DFT results

We ran PBEsol+U+V on Ba₂MgMoO₆ (Fm3̄m, No. 225) (element: Mo) and found that its average U value from linear response theory is 4.81 eV, its metal–ligand Hubbard ⟨V⟩ (LR) is 1.63 eV and its PBEsol+U+V d-orbital weight at the VBM is 0.0 %.

We ran PBEsol+U+V on CrSCl (I41md) (element: Cr) and found that its average U value from linear response theory is 6.23 eV, its metal–ligand Hubbard ⟨V⟩ (LR) is 0.38 eV and its PBEsol+U+V d-orbital weight at the VBM is 11 %.